First-principles data

Crystal & Symmetry & Case & Method & Remark & Result \\
\hline
W2S3Se & P3m1 & - & PBEsol & doubtful: it includes the strain energy of another functional's geometry & energy of formation -0.83 eV/atom \\
WCrO4 & P-421m & +3% biaxial strain in the (110) plane, other dimensions held & r2SCAN & - & calculated smallest direct gap 0.316 eV \\
ZrTi2Si2Ge & Cmmm & +1.5% uniaxial strain along [100] & PET-OMat-S (machine-learned potential) & - & volume 16.5 Å³/atom \\
SnPtS4 & - & sheet, +1% uniaxial strain along a shortest lattice vector & PBEsol & - & calculated band gap 1.23 eV \\